Computed values

Ta2NbGe6 [C222, #21], (001) face, d_slab = 13.6 Å by r2SCAN+SOC (remark: doubtful: it includes the strain energy of another functional's geometry) => surface formation energy 1.89 J/m²
GeSiO4 [Cmmm, #65], (010) face, d_slab = 15.3 Å by SevenNet-0 (machine-learned potential) => surface formation energy 0.96 J/m²
L11 PtPd, (11-20) face, d_slab = 9.8 Å by DFT-r2SCAN (remark: doubtful: it includes the strain energy of another functional's geometry) => surface formation energy 1.97 J/m²
brookite TiO2 [Pbca], (010) surface, 9.3 Å film by DFT-PBEsol (remark: doubtful: it includes the strain energy of another functional's geometry) => surface formation energy 1.04 J/m² [measured: TiO2 (brookite, Pbca): mean surface energy 1 J/m² (calorimetry)]